Calculations on the cubic AlP(110) surface (9.7 Å film) with SCAN yield an ionization energy of 6.02 eV. Calculations on a two-dimensional crystal of 2H-SnS₂ (space group #164) (1 layer) with LDA yield an ionization energy of 6.93 eV. Experiment gives SnS2 (P-3m1) an ionisation energy of 6.44 eV (single crystal, 300 K, slight surface contamination, possible band bending, XPS). With r2SCAN, we obtain for the TlVO₃(010) surface (space group #57) (21.9 Å film) an ionization energy of 7.23 eV. With RPBE, we obtain for the ordered Cd₀.₅Hg₀.₅S(100) surface (space group #31) (4.2 Å film) an ionization energy of 5.77 eV.